We ran r2SCAN+rVV10 on PtRb₂Te (#63) and found that its V/N is 33.7 Å³ per atom.